Computed values

| formula | space group | case | method | remark | result |
|---|---|---|---|---|---|
| (100) intermetallic HfAu4Ga surface | Cmmm | 7.3 Å thick | HSE12s | doubtful: it includes the strain energy of another functional's geometry | specific surface energy 1.1 J/m^2 |
| lithium mercury aluminum selenide LiHg2AlSe4 | I-4 | - | HSE06 | - | computed width of the largest electronic gap close to EF 1.933 eV; computed gap between the highest occupied and lowest unoccupied levels 1.933 eV |
| intermetallic Mg2ScSn | P4/mmm | Bi substituting for Sn, sublattice concentration 1/8 | r2SCAN | - | average DOS within approximately ±0.4 eV of the Fermi level 0.392 states/eV per atom |
| rubidium potassium beryllium arsenide Rb2K2BeAs2 | R-3m | (11-20) facet, 14.2 Å thick | HSE06 | - | IP 2.9 eV |
| intermetallic MnCuGa | - | slab model of the (11-20) surface, ~8 Å thick, outermost Cu replaced by Ni | PBEsol | - | net magnetization 1.2 μB per atom |
| NbSnS2Se2 | C2/m | - | r2SCAN+D3(BJ) | - | computed band gap 0.0 eV |
| intermetallic Ba2Zn | - | slab model of the (110) surface, ~12 Å thick, outermost Ba replaced by Sr | PBEsol | - | average DOS within approximately ±0.2 eV of the Fermi level 0.945 states/eV per atom |
| intermetallic La2AuGa7 | P-4m2 | neutral He at an interstitial site, supercell of 30 atoms | PBEsol | - | average DOS within approximately ±0.4 eV of the Fermi level 0.297 states/eV per atom |
| intermetallic Mg3Pd4In2 | P-3m1 | neutral Pd on the In site, supercell of 36 atoms | OFR2 | - | average DOS within approximately ±0.4 eV of the Fermi level 0.370 states/eV per atom |
| Cs2RbI3Br6 | C2/m | - | PET-OMat-S (machine-learned potential) | - | volume 43 Å^3/atom |
| CaGeO3 perovskite | Pnma | S substituting for O (4-fold site), 1 in 24 | PBEsol | - | ΔE_sub 4.5 eV |
| intermetallic Ta5VFeIr | Pmm2 | - | r2SCAN | - | average DOS within approximately ±0.4 eV of the Fermi level 0.618 states/eV per atom; VRH shear modulus G 117.0 GPa; Hill-averaged Young's modulus 302.1 GPa; enthalpy of mixing ΔH_mix from the Pm-3 end members V6FeIr and Ta6FeIr 29.00 meV/atom; Poisson's ratio (Hill) 0.291; longitudinal wave velocity of the polycrystalline aggregate 5.045 km s⁻¹ |
| (11-20) ordered Ga0.25Al0.75P0.5As0.5 surface | P3m1 | 5.9 Å thick | PBEsol | - | IP 5.6 eV |
| CsLiZrF6 | P312 | (11-20) surface, 8.2 Å film | LDA | - | IP 7.0 eV |
| (11-20) intermetallic CaPtGa surface | P-6m2 | 6.4 Å thick | MS-PBEl | doubtful: it includes the strain energy of another functional's geometry | specific surface energy 1.1 J/m^2 |
| (110) intermetallic TiNiCuAl surface | F-43m | 6.2 Å thick | r2SCAN+rVV10 | doubtful: it includes the strain energy of another functional's geometry | specific surface energy 2.3 J/m^2 |
| intermetallic ZrScAl6 | Fm-3m | - | PBEsol | - | average DOS within approximately ±0.4 eV of the Fermi level 0.343 states/eV per atom; enthalpy of mixing ΔH_mix from the Pm-3m end members ScAl3 and ZrAl3 -8.686 meV/atom |
| intermetallic Ba2Pd4ZnIn3 | C222 | - | PBEsol | - | average DOS within approximately ±0.4 eV of the Fermi level 0.521 states/eV per atom |
| (100) ordered SrMg0.5Zn0.5Bi2 surface | I-4m2 | 11.4 Å thick | HSE06 | doubtful: it includes the strain energy of another functional's geometry | specific surface energy 0.6 J/m^2 |
| hexagonal YSi2 | - | Na substituting for Si, x_Na = 4.17% | r2SCAN | - | average DOS within approximately ±0.4 eV of the Fermi level 0.445 states/eV per atom |
| ordered HgSe0.125S0.375Te0.5 | C2 | - | LDA | - | E_form -0.2 eV atom⁻¹ |
| francium zinc phosphide Fr4ZnP2 | R-3m | neutral P on the Zn site, supercell of 28 atoms | r2SCAN | - | average outward relaxation of the first-neighbor shell around the defect 0.023 Å; displacement d_max of the most displaced host atom 0.064 Å |
| (100) intermetallic LaPdAuSn2 surface | P4/nmm | 9.2 Å thick | HSE06 | - | average DOS within approximately ±0.2 eV of the Fermi level 0.459 states/eV per atom |
| (11-20) ordered YAs0.5Sb0.5 surface | P6_3/mmc | 4.2 Å thick | HSE06 | - | computed Eg^dir 1.472 eV |
| Ta3WMo8 | P1 | neutral Mo vacancy (site 7 of 8), 24-atom cell, from the pure elements | HSE06 | doubtful: it includes the strain energy of another functional's geometry | formation enthalpy 4.5 eV |
| In2GaAl3P6 | C2 | neutral P vacancy (next to 2 Al and 2 In), 36-atom cell, from the pure elements | HSE06 | doubtful: it includes the strain energy of another functional's geometry | formation enthalpy 3.4 eV |
| barium lanthanum titanium oxide Ba2LaTi3O9 | P2/m | Mo substituting for Ti (site 2 of 2), sublattice concentration 1/6 | PBEsol | - | average DOS within approximately ±0.4 eV of the Fermi level 0.197 states/eV per atom; spin polarization around the Fermi energy -5.72 %; net μ_spin per cell 1.763 μ_B; highest spin moment of any atom 0.867 μ_B |
| lanthanum rhodium selenide La3RhSe2 | I4/mmm | (110) facet, 12.1 Å thick | PET-MAD-S 1.6 (machine-learned potential) | - | specific surface energy 0.6 J/m^2 |
| intermetallic SrNi4Sn2 | - | slab model of the (101) surface, ~8 Å thick, outermost Ni replaced by Pt | HISS | - | average DOS within approximately ±0.2 eV of the Fermi level 0.390 states/eV per atom |
| tantalum tungsten nitride TaW4N5 | Cm | neutral Ta on the W site (site 1 of 2), supercell of 30 atoms | HSE06 | - | average DOS within approximately ±0.4 eV of the Fermi level 0.359 states/eV per atom |
| ordered Sn1.5Si1.5N4 | C2 | Ga substituting for Si (site 2 of 2), sublattice concentration 1/6 | BEEF-vdW | - | net μ_spin per cell 0.999 μ_B; highest spin moment of any atom 0.120 μ_B |
| (100) intermetallic RhPt8Pd2 surface | C2/m | 13.6 Å thick | LDA | doubtful: it includes the strain energy of another functional's geometry | specific surface energy 2.4 J/m^2 |